rev-vdW-DF2 gives the band of the torsion of OH bonded to Si (mixed with the motion of the slab's own bonds; skeletal bend at Si bonded to four O; the higher in wavenumber of 2 such; one mode per cell) at the reacting site after the step O-H* + SiMe3(OEt) → O-SiMe2(OEt)* + CH4 on amorphous SiO2 with 4.1 OH per nm² (1.5 nm² cell) (remark: not checked against measurements; one small patch, and a learned potential made the glass; the product may have lower forms; less sure, as it couples to atoms that were held) an infrared intensity I⊥ (per cell, field perpendicular to the surface plane) of 0.4 km/mol.